LaTiNO2 [Pmma] was studied in RPBE, where its orientationally averaged effective hole mass (harmonic average) equals 0.463 mₑ.
Within mBJ, sodium alanate [P4_2/nmc] (remark: doubtful) is found to have an orientationally averaged effective hole mass (harmonic average) of 1.587 mₑ.